DFT results

compound  space group  case  functional  remark  result
wurtzite AlN  P6_3mc  Mg_Al-Ca_Al complex, Q = +1, S = 3/2, point group ~Cs  HSE06  a state with opposed spins is lower; the ground state is unsure  total spin population on the Al atoms -0.01 electrons; total spin population on the Ca atoms 0.14 electrons; total spin population on the Mg atoms 0.01 electrons; total spin population on the N atoms 2.86 electrons
alpha-Al2O3  -  Ta_i, -1 charge state, S = 1, near-C1 symmetry  DD-PBE0 on HSE06 geometries  this charge is never the stable one; the ground state is unsure  total spin population on the Al atoms 0.27 electrons; total spin population on the O atoms 0.49 electrons; total spin population on the Ta atoms 1.24 electrons